Computed values

Compound; Symmetry; System; Method; Remark; Result
uncovered (111) face of iridium; -; "band of the bend of CH bonded to two C and Co (the 2nd highest in wavenumber of 6 such; one mode per cell) at the reacting site after the step CoCp(CO)2 → Co(C5H5)(CO)* + CO*, supercell cross-section 1.0 nm²"; r2SCAN+rVV10; "such values missed their lab check in r2SCAN+rVV10; the product may have lower forms"; "harmonic frequency ω 1273 cm^-1; harmonic wavenumber ν̃ of the deuterated analogue (D instead of H) 999 cm^-1"
amorphous ternary oxide containing gallium and zinc in a mole ratio of 1 to 1; -; "Zn atom (neighbours O at 1.96, 2.01, 2.02 and 2.03 Å; nearest metal Zn at 2.80 Å; 1.61 Å from the defect) at an O vacancy (charge +2; the missing O was bonded to 2 Ga and 1 Zn; nearest metals Zn at 1.6 Å, Ga at 2.2 Å, Ga at 2.6 Å, Zn at 3.2 Å and Ga at 3.3 Å)"; r²SCAN; "not checked against measurements; a learned potential made the glass; includes a lasting rearrangement of the glass; without the cell's charged background, about 0.2 eV higher per unit of positive charge; with the core hole its sign may differ"; "initial-state Zn 1s core-level binding energy shift relative to the Zn average in the defect-free film 0.67 eV; initial-state Zn 1s core-level binding energy shift relative to the same atom in the defect-free structure 0.51 eV"
amorphous La2O3; -; reaction La-O + H2 → La-H + H-O of one molecule with one La-O bond, at one 2.31 Å bond picked as typical, with the attacked La bonded to 5 O, and the leaving O to 4 La at angles of 98°, 103° and 124° to the bond, at the transition state; r2SCAN+rVV10; "a learned potential made the glass; other bonds change too; the attacked bond doesn't fully break"; "wavenumber of the imaginary mode with the remaining glass immobilised 388 cm^-1; separation between the La under attack and the departing O 2.43 Å; d(La–H) between the attacked atom and the attacking atom from the molecule 2.54 Å; internuclear distance r between the attacking and transferred H atoms of the molecule 0.88 Å; distance between the leaving O and the transferred H 1.40 Å"
amorphous indium gallium zinc oxide with an atomic ratio of In:Ga:Zn = 1:4:1; -; O atom (bonded to 3 Ga at 1.87 to 2.03 Å), quenched, defect-free, sample ID 8; LAK on r2SCAN geometries; "such values missed their lab check; a learned potential made the glass"; oxygen-17 quadrupolar coupling C_Q 5.54 MHz
amorphous SiO2 with 4.1 OH per nm²; -; "N atom (in C11H24HfN3; bonded to 2 C and Hf; one of 2 alike) of reacted HfCp(NMe2)3 (turned into C11H24HfN3 (with H from the slab, on O)), coverage 0.69 per nm²"; PBEsol ΔSCF on r2SCAN+rVV10 geometries; "not checked against measurements; one small patch, and a learned potential made the glass; the surface is metastable, as it has a lower form; other products may be lower"; N 1s CLS referenced to N bonded to 2 C and Hf in free CpHf(NMe2)3, average of 3 like atoms -0.10 eV
amorphous indium gallium zinc oxide with an atomic ratio of In:Ga:Zn = 2:1:1; -; "O atom (bonded to 1 In, 1 Ga and 1 Zn; 3.36 Å from the defect) at an O vacancy (charge 0; the missing O was bonded to 1 In and 2 Ga; nearest metals In at 1.6 Å, Ga at 1.7 Å, Ga at 2.2 Å, Zn at 3.4 Å and Zn at 3.5 Å)"; r²SCAN; "such values missed their lab check; a learned potential made the glass"; "oxygen-17 quadrupolar coupling C_Q 5.93 MHz; asymmetry parameter η of the electric field gradient tensor 0.18"
F-43m GaSb with [Se_Sb] = 1.1×10²¹ cm⁻³ (6.25% of Sb sites); -; ordered neutral dopants, r2SCAN+rVV10 lattice parameters of the pristine host, spin-orbit coupling neglected; LAK on r2SCAN geometries; the same calculation in HSE06 missed its lab check; theoretical band gap change of the undoped host at the same electron concentration in a jellium background -0.008 eV
wurtzite GaN with Be on 8.33% of the cation sites and Hf on 8.33% of the cation sites; -; stress-free, one quasi-random Ga40Be4Hf4N48 cell; r²SCAN; not checked against measurements; longitudinal acoustic velocity along c (open circuit) 7.43 km/s
grain boundary diffusion of Co along the Σ5 (310)[001] symmetric tilt grain boundary in fcc Rh; -; -; r²SCAN; this method missed its lab check; "migration energy of the substitutional cobalt–rhodium vacancy complex along [001] 0.88 eV; migration energy of the substitutional cobalt–rhodium vacancy complex along [1-30] 0.94 eV"
3C-SiC; F-43m; vanadium (V, which isn't a vacancy) on Si's site, 3C polytype, charge 0, spin 1/2, about D2d symmetry, nucleus: Si with 4 C at 1.87 to 1.89 Å, 3.1 Å from the atom with the most spin, mean of 8 alike; DD-PBE0 on HSE06 geometries; -; ∫(ρ↑ − ρ↓) dV over the atom's Voronoi cell 0.008 electrons
amorphous ternary oxide containing indium and gallium in a mole ratio of 1 to 5; -; "Ga atom (bonded to 4 O; 3.10 Å from the defect) at an O vacancy with one H 3.2 Å away (charge -1; as H on metal; the missing O was bonded to 3 Ga; the metals nearest to the vacant site are Ga at 1.6 Å, In at 1.8 Å, Ga at 2.1 Å, Ga at 3.1 Å and Ga at 3.4 Å)"; HSE06 on r2SCAN geometries; "such values missed their lab check; a learned potential made the glass; metals trap two of the electrons, and in HSE06 such forms are almost never as stable as charge +1; the sign means little, as η is near 1"; C_Q(⁷¹Ga) 23.6 MHz
beta-Si3N4; P63/m; C on Si's site next to C on Si's site, net spin 1 μB at charge -1 and 0 μB at charge -2, in a metastable form at charge -1; DD-r2SCAN; "one charge is never the lowest (negative U); such values missed their lab check"; "E_em for electron capture at q = -1 (vertical, if radiative) 3.96 eV; E_abs for electron photoemission to the conduction band from q = -2 (vertical) 5.80 eV; vertical emission energy for radiative capture of a hole by the defect in charge state -2 1.15 eV; vertical optical ionization energy, hole to the valence band, initial charge state -1 2.99 eV"